Simulation summary

With HSE06+D3, we obtain for AlIn2Se3 [P1] (+3.6% uniaxial strain along [010], other dimensions held) a calculated direct band gap of 1.512 eV, a strain energy of 8.089 meV atom⁻¹ and a uniaxial stress (tension positive) of 2.478 GPa.
Calculations on Cs3SnSb3 [Cm] with DFT (r2SCAN) yield a density of 4.606 g/cc, an average nearest-neighbor distance of 3.332 angstrom, a cell length a of 19.12 angstrom, a cell length b of 4.422 angstrom, a unit-cell edge length c of 7.592 angstrom and a ∠(a, c) of the conventional cell of 97.48 deg.
With DFT (PBEsol), we obtain for Cu3Ag3Sn2Bi2 [Pm] a volume per atom of 19.5 A^3/atom.
Calculations on YZrPt2 [P4/mmm] with PET-OMAD-S (machine-learned potential) yield a volume per atom of 19.6 A^3/atom.
Calculations on C12O12Ru4S4 [I-43m] (at 1.5 GPa) with GLLB-SC yield a calculated energy band gap of 3.99 eV.
With DFT (PBEsol), we obtain for KSnTa2O6 [Fm-3m] a N(E) within ~0.2 eV of E_F of 0.269 states/eV per atom, a G_Hill of 82.42 GPa, a VRH Young's modulus of 218.2 GPa, a C11 of 420.0 GPa, a C12 of 99.60 GPa and a C44 of 51.03 GPa.
Calculations on GdBi2O4Cl [P4/mmm] (-3% biaxial strain in the (001) plane, other dimensions held) with hybrid DFT (HSE06) (remark: without LO-TO splitting) yield an ω_max(Γ) of 583 1/cm.
With DFT (r2SCAN), we obtain for WRh2 [I4/mmm] a C13 of 188.2 GPa, a C33 of 455.7 GPa, a C44 of 161.1 GPa, a Poisson's ratio (Voigt–Reuss–Hill average) of 0.290, a longitudinal wave velocity of the polycrystalline aggregate of 5.574 km s⁻¹ and an isotropic aggregate V_S of 3.034 km s⁻¹.